Task: estimate the r2SCAN with the RPA's correction result for v(B)^{×} in RuB (ruthenium boride) [P-6m2].
Answer: B vacancy formation energy with RPA correction 1.68 eV